With r2SCAN ΔSCF on r2SCAN+rVV10 geometries, we obtain for a surface Hf atom (bonded to 6 O, and to N of the adsorbate; 1.6 Å below the adsorbate-free surface's top heavy atom) beside the adsorbed product of the step O-H* + SiMe2(NMe2)2 → O-SiMe2(NMe2)* + HNMe2 on hydroxylated m-HfO2(-111) with terminal and bridging OH coverages of 2.3 and 2.3 nm⁻² (adsorbed at an areal density of 0.76/nm²) (remark: its lab check passed, but had no case like this; the product may have lower forms; less sure for a transition metal in a compound) a hafnium 4f7/2 core-electron binding energy shift (ΔCEBE) from the same level in the substrate of 0.19 eV, a ΔBE_initial(Hf 4f7/2) vs. substrate peak of 0.16 eV and a final-state contribution to the Hf 4f7/2 core-level shift relative to the substrate peak of 0.03 eV.